DFT results

Sn on the Mn site in AlB2-type manganese diboride (1 in 8) was studied in r²SCAN, where its length of lattice vector a equals 3.032 Å, its unit-cell parameter c equals 3.266 Å, its average distance from the impurity site to the 12 nearest atoms equals 2.467 Å and its relative change in mean atomic volume equals 9.648 %.